Simulation summary

- amorphous InGaZnO4 of low density (5.24 g/cm³), O atom (bonded to 1 In and 2 Ga; to 2 In and 2 Ga without the defect; 3.05 Å from the defect) at an O vacancy holding one H (charge +1; as H on metal; the missing O was bonded to 2 In and 2 Zn; nearest metals In at 2.2 Å, Zn at 2.3 Å, Zn at 3.2 Å, In at 3.3 Å and Ga at 3.5 Å): r2SCAN (remark: not checked against measurements; a learned potential made the glass; includes a lasting rearrangement of the glass; without the cell's charged background, about 0.2 eV higher per unit of positive charge; with the core hole its sign may differ) initial-state contribution to the O 1s binding energy shift from the average over O atoms in the defect-free film 0.58 eV, change in the atom's initial-state O 1s binding energy on introducing the defect 0.03 eV